DFT results

| Formula | Space group | Method | Result |
|---|---|---|---|
| Sr2PtSbO6 | C2/m, No. 12 | r2SCAN meta-GGA | formation energy -2.04 eV per atom |
| Y3BSe6 | Cmc2_1, No. 36 | r²SCAN+rVV10 | mean electron effective mass 0.79 electron masses |
| Nb5CuSn3 | P6_3/mcm, No. 193 | r2SCAN meta-GGA | reflectance (450 nm) 46 %; reflectance (550 nm) 51 %; reflectance (633 nm) 53 %; reflectance (650 nm) 53 % |
| CoIr3 | Pm-3m, No. 221 | r2SCAN meta-GGA | volume 13.5 Å³ per atom |
| CsTlFe2Br8 | P-1, No. 2 | r²SCAN+U+rVV10 | sizes of spin moments (with spin-orbit coupling, Fe) 3.88 μB |
| Zr2Ru5GaSi2 | P4/mbm, No. 127 | r2SCAN meta-GGA | absorption of a small sphere in water (400 to 700 nm) 9.0 μm²/μm³; absorption of a small sphere in water (700 to 1350 nm) 2.7 μm²/μm³ |
| Cu2VO3(AsO4) | Cm, No. 8 | r2SCAN meta-GGA | elastic constant (C11) 36.9 GPa; elastic constant (C12) 36.1 GPa; elastic constant (C13) 55.9 GPa; elastic constant (C22) 200 GPa; elastic constant (C23) 103 GPa; elastic constant (C33) 179 GPa |
| Ba3NCl3 | C2/m, No. 12 | r²SCAN+rVV10 | formation energy -2.19 eV per atom |
| Sc3Hf3TaN8 | R-3m, No. 166 | r2SCAN meta-GGA | plasma frequency 4.81 eV; rms Fermi velocity 8.51 ×10⁵ m/s; resistivity times mean free path 18.1 ×10⁻¹⁶ Ω m²; lowest plasma frequency 4.79 eV; highest plasma frequency 4.84 eV; resistivity times mean free path along best axis 17.7 ×10⁻¹⁶ Ω m² |
| Nd4Mg7Ge6 | C2/m, No. 12 | r2SCAN meta-GGA | mean Bader basin volume (Nd) 22.6 Å³; mean Bader basin volume (Mg) 7.4 Å³; mean Bader basin volume (Ge) 41.2 Å³ |
| Li5CuF8 | R-3m, No. 166 | r²SCAN shifted to the HSE06 gap | refractive index at long wavelengths 1.50; electronic permittivity 2.25; refractive index at 589 nm 1.53; birefringence at long wavelengths 0.015; birefringence at 589 nm 0.017; Abbe number 23 |
| Mg3ZnV8O16 | C2, No. 5 | r²SCAN+U shifted to the HSE06 gap | refractive index at long wavelengths 2.10; electronic permittivity 4.40; refractive index at 589 nm 2.21; birefringence at long wavelengths 0.103; birefringence at 589 nm 0.159; Abbe number 8.5 |
| Sc2Co5InB2 | P4/mbm, No. 127 | r2SCAN meta-GGA | nearest neighbours (Co–B) 2.05 Å; nearest neighbours (Sc–B) 2.58 Å; nearest neighbours (Co–In) 2.62 Å |
| AgAu2SiTe4 | I-42m | r²SCAN+rVV10 | electrons per atom (filled shells, Ag 4d) 9.9; band centre from the Fermi level (filled shells, Ag 4d) -4.24 eV; electrons per atom (filled shells, Au 5d) 9.7; band centre from the Fermi level (filled shells, Au 5d) -4.09 eV; electrons per atom (filled shells, Si 3p) 2.5; electrons per atom (filled shells, Te 5s) 1.8 |
| YHf2F11 | Ibam, No. 72 | r2SCAN meta-GGA | electrons per atom (filled shells, Y 4d) 0.9; band centre from the valence band top (filled shells, Y 4d) -2.41 eV; electrons per atom (filled shells, Hf 5d) 1.4; band centre from the valence band top (filled shells, Hf 5d) -2.92 eV; electrons per atom (filled shells, F 2p) 5.6; band centre from the valence band top (filled shells, F 2p) -1.61 eV |
| C9H20LiN3O2S | P-1, No. 2 | r²SCAN+rVV10 | gap slope with pressure -63.5 meV/GPa; calculated gap slope with log volume 0.62 eV; calculated least direct gap slope with log volume 0.59 eV; hydrostatic bulk modulus 9.7 GPa |